DFT results

compound; space group; case; method; result
ZrRh5Si; P4/mmm; Fe on the Rh site (11-fold site), site fraction 1/20; r2SCAN+rVV10; "electronic DOS in a window of about ±0.4 eV centered on the Fermi energy 0.756 states/eV per atom; near-EF spin polarization -0.53 %; total spin moment per cell 3.421 μB; largest local spin magnetic moment μ_spin 3.192 μB"
Ta4CrFe3; P4/mmm; neutral Ta vacancy (next to 8 Fe), 32-atom cell; PBEsol; "electronic DOS in a window of about ±0.4 eV centered on the Fermi energy 0.803 states/eV per atom; near-EF spin polarization 19.34 %; total spin moment per cell 2.579 μB; largest local spin magnetic moment μ_spin 0.668 μB"
LaPdZn; Pnma; -; r2SCAN+SOC; electronic DOS in a window of about ±0.4 eV centered on the Fermi energy 0.639 states/eV per atom
Pd3In; Pm-3m; -; LDA; electronic DOS in a window of about ±0.4 eV centered on the Fermi energy 0.777 states/eV per atom